Calculated properties

At the r2SCAN+U level, Mn3Sb(PO4)6 (R3) shows a mean Bader charge (Mn) of 2.17 e, a mean Bader charge (Sb) of 3.32 e, a mean Bader charge (P) of 3.90 e and a mean Bader charge (O) of -1.39 e.

According to r2SCAN+rVV10, C16H12CdN6O4 (C2/c) has a mean Bader charge (Cd) of 1.36 e, a mean Bader charge (C) of 0.49 e, a mean Bader charge (O) of -1.25 e, a mean Bader charge (N) of -0.99 e and a mean Bader charge (H) of 0.15 e.